DFT results

Crystal & Space group & Functional & Result \\
\hline
monoclinic BiCu$_{2}$Te$_{3}$ & #9 & r²SCAN+rVV10 & nearest neighbours (Cu–Te) 2.53 Å; nearest neighbours (Bi–Te) 2.93 Å \\
tetragonal SrPt$_{2}$Ga$_{2}$ & #139 & r2SCAN meta-GGA & nearest neighbours (Pt–Ga) 2.54 Å; nearest neighbours (Sr–Pt) 3.34 Å \\
K2LiCrBr6 & P-3m1 & r²SCAN+U+rVV10 & nearest neighbours (Cr–Br) 2.52 Å; nearest neighbours (Li–Br) 2.65 Å; nearest neighbours (K–Br) 3.49 Å \\
tetragonal LaAuSe & #129 & r²SCAN+rVV10 & nearest neighbours (Au–Au) 2.98 Å; nearest neighbours (La–Se) 3.06 Å \\
orthorhombic Ba$_{3}$Ge$_{5}$ & #63 & r2SCAN meta-GGA & nearest neighbours (Ge–Ge) 2.61 Å; nearest neighbours (Ba–Ge) 3.38 Å \\
tetragonal LiScVF$_{6}$ & #102 & r²SCAN+U & nearest neighbours (Sc–F) 2.02 Å; nearest neighbours (Li–F) 2.03 Å; nearest neighbours (V–F) 2.07 Å \\
monoclinic Dy(OH)$_{2}$Br & #11 & r²SCAN+rVV10 & nearest neighbours (O–H) 0.97 Å; nearest neighbours (Dy–O) 2.31 Å; nearest neighbours (H–Br) 2.58 Å \\
Ag2HgCl2F2 & C2/m & r2SCAN meta-GGA & nearest neighbours (Hg–F) 2.20 Å; nearest neighbours (Ag–F) 2.37 Å; nearest neighbours (Ag–Cl) 2.72 Å \\
tetragonal CuMg$_{30}$MnO$_{32}$ & #123 & r²SCAN+U & nearest neighbours (Mg–O) 2.01 Å; nearest neighbours (Cu–O) 2.07 Å; nearest neighbours (Mn–O) 2.16 Å \\
tetragonal Pt$_{5}$CuSi & #123 & r2SCAN meta-GGA & nearest neighbours (Pt–Si) 2.44 Å; nearest neighbours (Pt–Cu) 2.74 Å \\
tetragonal Rh$_{3}$PtGa$_{4}$ & #139 & r2SCAN meta-GGA & nearest neighbours (Rh–Ga) 2.60 Å; nearest neighbours (Pt–Ga) 2.64 Å \\
monoclinic Cs$_{2}$KPd$_{3}$F$_{12}$ & #5 & r2SCAN meta-GGA & nearest neighbours (Pd–F) 1.91 Å; nearest neighbours (K–F) 2.70 Å; nearest neighbours (Cs–F) 2.85 Å \\
tetragonal Sc$_{5}$SnSi$_{2}$ & #140 & r2SCAN meta-GGA & nearest neighbours (Sc–Si) 2.75 Å; nearest neighbours (Si–Si) 2.75 Å; nearest neighbours (Sc–Sn) 3.05 Å \\
monoclinic Cs$_{2}$KInI$_{4}$ & #10 & r²SCAN+rVV10 & nearest neighbours (In–I) 3.52 Å; nearest neighbours (K–I) 3.52 Å; nearest neighbours (Cs–I) 3.80 Å \\
monoclinic La$_{2}$CuSn$_{2}$ & #12 & r2SCAN meta-GGA & nearest neighbours (Cu–Sn) 2.68 Å; nearest neighbours (La–Sn) 3.27 Å \\
triclinic PdSCl$_{2}$ & #2 & r²SCAN+rVV10 & nearest neighbours (S–Cl) 2.06 Å; nearest neighbours (Pd–S) 2.27 Å; nearest neighbours (Pd–Cl) 2.39 Å \\
monoclinic InSn(BF$_{4}$)F$_{2}$ & #5 & r²SCAN+rVV10 & nearest neighbours (B–F) 1.39 Å; nearest neighbours (Sn–F) 2.04 Å; nearest neighbours (In–F) 2.25 Å \\
hexagonal Sc$_{6}$RuGa$_{2}$ & #189 & r2SCAN meta-GGA & nearest neighbours (Sc–Ru) 2.66 Å; nearest neighbours (Sc–Ga) 2.91 Å \\
orthorhombic TlMnBr$_{3}$ & #62 & r²SCAN+U+rVV10 & nearest neighbours (Mn–Br) 2.60 Å; nearest neighbours (Tl–Br) 3.32 Å \\
tetragonal La$_{3}$YAg$_{4}$ & #123 & r2SCAN meta-GGA & nearest neighbours (Y–Ag) 3.13 Å; nearest neighbours (La–Ag) 3.29 Å \\
NbPt8Ga2 & C2/m & r2SCAN meta-GGA & nearest neighbours (Pt–Ga) 2.54 Å; nearest neighbours (Nb–Pt) 2.71 Å \\
monoclinic GaSbS$_{3}$ & #14 & r²SCAN+rVV10 & nearest neighbours (Ga–S) 2.29 Å; nearest neighbours (Sb–S) 2.46 Å \\
tetragonal Ca$_{2}$Pd$_{4}$AlSn$_{3}$ & #115 & r2SCAN meta-GGA & nearest neighbours (Pd–Al) 2.62 Å; nearest neighbours (Pd–Sn) 2.62 Å; nearest neighbours (Ca–Pd) 3.38 Å \\
monoclinic YAm$_{5}$N$_{6}$ & #12 & r2SCAN meta-GGA & nearest neighbours (Am–N) 2.48 Å; nearest neighbours (Y–N) 2.48 Å \\